crystal & space group & system & theory & conduction band minimum below the vacuum level [eV] \\
\hline
SrLaAgSTe2 & Cmcm & (010) surface, 14.4 Å film & WC & 2.31 \\